Computed values

We ran optB88-vdW//rev-vdW-DF2 on the reaction HCOOH* → HCO* + OH* on Mo(110) precovered with 1.7 PhEt per nm² (1.75 nm² cell, PhEt: ethylbenzene) (remark: the same calculation in rev-vdW-DF2 missed its lab check on clean surfaces' barriers; the search may have missed a lower arrangement of the layer; any barrier to entering the layer is left out) and found that its Ea,app (from the gas-phase reactant) is -1.39 eV.
We ran optB88-vdW//rev-vdW-DF2 on the dissociation of adsorbed CH3OH into adsorbed CH3O and H on Ru(0001) with 1.3 preadsorbed ethylbenzene molecules per nm² (1.59 nm² cell, PhEt: ethylbenzene) (remark: the same calculation in rev-vdW-DF2 missed its lab check on clean surfaces' barriers; any barrier to entering the layer is left out) and found that its Ea,app (from the gas-phase reactant) is -0.08 eV.
We ran RPBE//rev-vdW-DF2 on the reaction Ir(EtCp)(chd)* → Ir(cyclo[C(CHCH3)CHCHCHCH])(chd)* + H* on Ir(111) precovered with 5.0 O per nm² (1.61 nm² cell, chd: 1,3-cyclohexadiene) (remark: any barrier to entering the layer is left out) and found that its Ea,app (from the gas-phase reactant) is 1.36 eV.
We ran optB88-vdW//rev-vdW-DF2 on detachment of acac from SiH3 in SiH3OC(CH3)(CHC(CH3)(O))* on Rh(211), with both fragments remaining adsorbed (acac: acetylacetonate) (remark: the same calculation in rev-vdW-DF2 missed its lab check; the path may rise further; it probably has a faster way to split; only an estimate, as no saddle converged; further bonds break past the saddle) and found that its Ea,app (from the gas-phase reactant) is -2.30 eV.
We ran r2SCAN+rVV10//rev-vdW-DF2 on the reaction Ti(N(CH3)2)4* → Ti(CH3NCH2)(N(CH3)2)3* + H* on Si-terminated C54-TiSi2(111) precovered with 17.6 Ti per nm² (cell cross-section 1.82 nm^2) (remark: the same calculation in rev-vdW-DF2 missed its lab check on clean surfaces' barriers; the barrier may be too high, as the path starts above the reactants' lowest state; the program warned about an electronic state) and found that its Ea,app (from the gas-phase reactant) is -3.16 eV.